DFT results

formula; symmetry; case; lab value; method; result
NiPS3 (nickel phosphorus trisulfide); C2/m, #12; -; band gap 1.6 eV (monoclinic, approximate); r²SCAN+rVV10; calculated band-gap energy 1.40 eV
Sc2SbSe; R-3m, #166; -3.6% biaxial strain in the (11-20) plane; -; r²SCAN+SOC; "density of states N(E) averaged over approximately E_F ± 0.2 eV 0.462 states/eV per atom; avg. Fermi velocity v_F 5.109 10⁵ m/s"
Ga3Al2AsNP3; C2221, #20; +1% biaxial strain in the (001) plane; -; r2SCAN meta-GGA; "E_strain 1.875 meV/atom; average in-plane stress (σ_xx + σ_yy)/2 (tensile > 0) 1.550 GPa"
FeCoPd4Si10; C2/m; -; -; HSE12s; "density of states N(E) averaged over approximately E_F ± 0.4 eV 0.297 states/eV per atom; electron spin polarization in an energy window around E_F 13.21 %; max. atomic spin moment m_s 2.785 μB"